DFT results

1. trigonal ordered Al0.5Ga0.5N [P3m1, trigonal]: PET-OMAD-S+D3(BJ) (machine-learned potential) E_f -1.11 eV atom⁻¹
2. tetragonal ZrV2Ga4 [I4/mmm, tetragonal], (101) surface plane, d_slab = 8.0 Å: DFT (PBEsol) mean density of states in a window of roughly ±0.2 eV centred on EF 0.889 states/eV per atom
3. 1T-niobium(IV) sulfide [P-3m1, trigonal]: HSE06+D3(BJ) mean density of states in a window of roughly ±0.4 eV centred on EF 0.391 states/eV per atom
4. trigonal LuAuAl [P31m, trigonal], Y_Lu, 1 out of 9: DFT (LDA) (remark: doubtful: it includes the strain energy of another functional's geometry) substitution energy E_sub -0.10 eV
5. trigonal CaMg5As4 [P-3m1, trigonal], In_Mg (site 1 of 3), 1 out of 35: PET-OMat-S (machine-learned potential) substitution energy E_sub 1.38 eV
6. trigonal ordered WS0.25Te1.75 [P3m1, trigonal]: DFT (LDA) theoretical gap between the highest occupied and lowest unoccupied levels 0.068 eV
7. tetragonal IrRh5Pt4 [P4/mmm, tetragonal]: TPSS mean density of states in a window of roughly ±0.4 eV centred on EF 1.495 states/eV per atom
8. orthorhombic ordered BaSe0.75Te0.25 [Pmmm, orthorhombic]: DFT (PBEsol) Hill shear modulus 21.34 GPa, Young's modulus (Voigt–Reuss–Hill average) 53.89 GPa, VRH Poisson's ratio 0.263, vL (polycrystal) 3.595 km/s, polycrystalline shear wave velocity 2.039 km/s, Debye temperature from elastic constants 202.6 K
9. tetragonal BeHgS2 [P-4m2, tetragonal]: PBEsol+D3(BJ) theoretical largest gap near EF 1.038 eV, theoretical gap between the highest occupied and lowest unoccupied levels 1.038 eV
10. Ba2Cu4Zn5 [C2/m], (100) surface, 15.3 Å film: r2SCAN+SOC mean density of states in a window of roughly ±0.2 eV centred on EF 0.451 states/eV per atom
11. orthorhombic Cd3SSeTe [Imm2, orthorhombic]: HSE06@PBE theoretical bandgap energy 1.22 eV
12. tetragonal Pt6AuSn [P4/mmm, tetragonal]: DFT (r2SCAN) a-axis length 4.003 Å, cell length c 8.005 Å
13. monoclinic Sc8Au6InSn [C2/m, monoclinic]: PET-OMAD-S (machine-learned potential) Hill shear modulus 30.54 GPa, Young's modulus (Voigt–Reuss–Hill average) 82.95 GPa, maximum zone-centre vibrational frequency of the computational cell 240.5 cm-1, formation energy referenced to the R-3m phases of Sc4Au3In and Sc4Au3Sn -0.807 meV per atom, VRH Poisson's ratio 0.358, vL (polycrystal) 3.829 km/s
14. tetragonal tungstia [P-42_1m, tetragonal], Re_W, 1 out of 8: hybrid DFT (HSE06) (remark: doubtful) cell spin magnetic moment 0.500 μB, maximum local spin moment 0.119 μB
15. tetragonal B3N2P [I-4m2, tetragonal], (100) surface plane, d_slab = 6.9 Å: DFT (r2SCAN) average nearest-neighbor distance 1.603 Å, z_max − z_min of the slab's atomic positions 6.317 Å, shortest interatomic distance 1.508 Å
16. rhombohedral In6PAs5 [R3, rhombohedral], neutral As_In (site 4 of 4), supercell of 48 atoms: HLE17 theoretical gap between the highest occupied and lowest unoccupied levels 0.198 eV
17. tetragonal uranium dibismuthide [P4/nmm, tetragonal], (001) surface plane, d_slab = 8.8 Å: hybrid DFT (HSE06) (remark: not the ground state) E_vac − EF 4.27 eV
18. Ti4Nb2Ni9 [Cm]: DFT (r2SCAN) mean density of states in a window of roughly ±0.4 eV centred on EF 0.863 states/eV per atom, formation energy referenced to the C2/m phases of Ti2Ni3 and Nb2Ni3 3.827 meV per atom
19. Ba2AuSb, (110) film, about 12 Å thick (on the ordered crystal's own axes), with As for the outermost Sb: MS0 theoretical Eg^dir 0.759 eV
20. hexagonal VNiGa [P6_3/mmc, hexagonal], (11-20) surface plane, d_slab = 8.2 Å: WC (remark: doubtful: it includes the strain energy of another functional's geometry) γ_surf 1.94 J/m^2
21. vacancy-ordered double perovskite K2TiCl6 [Fm-3m]: r2SCAN+D3(BJ) theoretical largest gap near EF 2.359 eV, theoretical gap between the highest occupied and lowest unoccupied levels 2.359 eV
22. cubic MgScPtCu [F-43m, cubic], Pd_Pt, 1 out of 8: PET-OMat-S (machine-learned potential) substitution energy E_sub 0.67 eV
23. monoclinic WAl4 [Cm, monoclinic], Ta_W (10-fold site), 1 out of 6: DFT (PBEsol) mean density of states in a window of roughly ±0.4 eV centred on EF 0.336 states/eV per atom
24. CdO [Fm-3m], Cu substituting for Cd, 1 in 16: SevenNet-0 (machine-learned potential) substitution energy E_sub 1.54 eV